Crystal & Space group & Method & net magnetization [μB/atom] \\
\hline
rhombohedral Al1 Co2 Cu4 & R3m, #160 & hybrid DFT (HSE06) & 0.53 \\